compound & symmetry & system & functional & remark & result \\
\hline
3C-SiC & - & Cu at the Si position, neutral, 3 unpaired electrons & PBEsol (partly with r²SCAN force constants) + T-matrix and Boltzmann transport & the same calculation in r2SCAN missed its lab check; leaves out scattering by the defect's spin or reorientation; may not be converged in the phonon mesh; from a small supercell, whose images affect the defect strongly & κ$_{ph}$ (T = 300 K, n$_{def}$ = 1 × 10¹⁷ cm⁻³) 480 W/(m·K); k$_{L}$ (300 K, defect conc. 1e18 cm⁻³) 461 W/(m·K); phonon contribution to the thermal conductivity at 300 K with 1 × 10¹⁹ defects per cm³ 379 W/(m·K); phononic thermal conductivity at 300 K with 1 × 10²⁰ defects per cubic centimeter 218 W/(m·K); lattice thermal conductivity κ$_{L}$ (300 K, 1e21 defects/cm³) 94.8 W/(m·K) \\
AlN & - & Ni interstitial, charge +2, 2 unpaired electrons, no free-carrier scattering, 1e20 defects/cm³, averaged over directions & HSE06 (partly with r²SCAN force constants) + T-matrix and Boltzmann transport & the same calculation in r2SCAN missed its lab check on dopants that give free carriers; the defect's scattering is probably a little low; leaves out scattering by the defect's spin or reorientation & lattice thermal conductivity at 300 K with a boundary scattering length of 20 nm 26.7 W/(m·K); lattice thermal conductivity at 300 K with a boundary scattering length of 100 nm 53.5 W/(m·K); lattice thermal conductivity at 300 K with a boundary scattering length of 1000 nm 92.3 W/(m·K) \\
ZnInGaO$_{4}$ & #160 & Pt at the In position, ordered model, charge +1, no free-carrier scattering, 1e20 defects/cm³, averaged over directions & HSE06 (partly with r²SCAN force constants) + T-matrix and Boltzmann transport & the same calculation in r2SCAN missed its lab check on dopants that give free carriers; the real, disordered material conducts heat much less well & LTC at 300 K with the defect modelled solely by its mass difference ΔM 22.8 W/(m·K) \\
diamond (C) & - & F on a lattice site, charge -1, 2 unpaired electrons, no free-carrier scattering, 1e20 defects/cm³ & PBEsol (partly with r²SCAN force constants) + T-matrix and Boltzmann transport & the same calculation in r2SCAN missed its lab check on dopants that give free carriers; leaves out scattering by the defect's spin or reorientation; from a small supercell, whose images affect the defect strongly & lattice thermal conductivity at 300 K with a boundary scattering length of 20 nm 63.1 W/(m·K); lattice thermal conductivity at 300 K with a boundary scattering length of 100 nm 163 W/(m·K); lattice thermal conductivity at 300 K with a boundary scattering length of 1000 nm 306 W/(m·K) \\